Simulation summary

In3GaAsSb3 [R3m, no. 160], (10-10)-plane biaxial strain: -0.8%
functional: PBEsol
atomic volume: 31 Å3/atom

Ag4ZnCdO8 [F-43m]
functional: r2SCAN
remark: doubtful: the cells may be in different spin or electronic states, so their differences needn't come from the stated change
R at 589 nm: 50.30 %
n at 589 nm: 3.066
imaginary refractive index (589 nm): 2.854
n at 193 nm: 1.064
imaginary refractive index (193 nm): 0.486

ordered Ti1.5Hf1.5V [Immm, no. 71], at 12 GPa
functional: PET-OMAD-S (machine-learned potential)
atomic volume: 16 Å3/atom

In3S4 [P-43m, no. 215]
functional: LDA
formation energy per atom: -0.5 eV per atom

YScAl4N6 [Pm, no. 6], under uniaxial strain of +1.2% in the [001] direction
functional: PBEsol
unit-cell edge length a: 5.250 Å
lattice constant b: 3.041 Å
lattice parameter c: 7.534 Å
density: 4.498 g/cm3
average nearest-neighbor distance ⟨d_NN⟩: 2.096 Å
shortest Al–neighbor distance in the first coordination shell: 2.006 Å

TaO2 [Fmm2]
functional: r2SCAN+rVV10
DOS near E_F (about ±0.2 eV): 0.539 states/eV per atom
average Fermi velocity: 2.439 10⁵ m/s

TaCo [Pm-3m, no. 221], (001)-plane biaxial strain: -1%
functional: r2SCAN
remark: not the ground state
calculated energy gap: 0.0 eV

LiScPdNi [F-43m, no. 216]
functional: PBEsol
remark: without LO-TO splitting
highest Γ-point phonon frequency: 398 cm⁻¹